Simulation summary

Compound & Case & Method & Remark & Lowest resonance frequency of phonon scattering from scattering phase shifts, sharp and broad resonances alike [THz] \\
\hline
3C-silicon carbide & W$_\text{Si}$ defect, q = +2 & HSE06 (partly with r2SCAN force constants) + T-matrix & not checked against measurements; the defect's scattering is probably a little low; a charged defect's resonance can depend on the cell's size; from a small supercell, whose images affect the defect strongly & 4.3 \\